First-principles data

At the HSE06+D3 level, CdSe [P3_221, No. 154] shows a calculated energy gap of 1.3 eV. As measured, CdSe (α, P63mc) has a band gap of 1.74 eV (298 K).

According to r2SCAN, for the best-conducting or the mean polarisation, Ca5Pd6Ge6 [Im-3m, No. 229] (remark: above a zero of ε1 at 1.30 eV that is too damped to count) has an energy of the lowest-lying plasmon mode for the most conducting or the mean polarization of 14.00 eV.

According to HSE06, with r2SCAN's spin-orbit correction, SnP2S6 [R3, No. 146] has a calculated photodiode band gap of 2.16 eV.

According to r2SCAN's bands fitted to HSE06's (with spin-orbit coupling), delafossite CuGaO2 [R-3m, No. 166] has an Eg used (HSE06+SOC) of 2.41 eV.

According to r2SCAN meta-GGA, the (001) surface plane of Mn2Fe3Al3 [Immm, No. 71] has an E_surf of 1.9 J/m².

At the r2SCAN meta-GGA level, Hf2ZrGaN [Cmcm, No. 63] shows a V/N of 17 Å³ per atom.

According to r2SCAN meta-GGA, Ba3(AsO4)2 [R-3m] has a formation enthalpy of -2.5 eV per atom. Measurements on Ba3(AsO4)2 (R-3m) find a formation enthalpy of -3421.7 kJ/mol (298.15 K).

According to r2SCAN+rVV10, MgHgZn2Se4 [I-42m] has a bulk elastic modulus of 59 GPa.

According to r2SCAN+U, MgMo2O4 [Fd-3m, No. 227] (remark: without scattering by spins) has a κph,a (300 K, r2SCAN+U BTE) of 30.16 W/(m·K), a lattice thermal conductivity along the b axis at room temperature (BTE, r2SCAN+U) of 30.16 W/(m·K), a lattice thermal conductivity along the c axis at room temperature (BTE, r2SCAN+U) of 30.16 W/(m·K), a lattice thermal conductivity along the most conductive direction at room temperature (BTE, r2SCAN+U) of 30.16 W/(m·K) and a r2SCAN+U BTE mean phonon thermal conductivity at room temperature neglecting phonon-isotope scattering of 32.59 W/(m·K).

According to r2SCAN meta-GGA, Y3SnSe2 [P-3m1, No. 164] has a bulk elastic modulus of 66 GPa.

At the r2SCAN meta-GGA level, MgCdZn2S4 [I-4, No. 82] shows a crystallographic density Dx of 3.79 g/cm³, an energy relative to competing phases of 17 meV/atom and a cohesive energy of 3.29 eV per atom.

At the derived from Berry phases for the Born charges (r2SCAN+U) level, Mn2TiO4 [Imma, No. 74] shows a largest principal component of the Born dynamical charge on titanium of 6.52 e.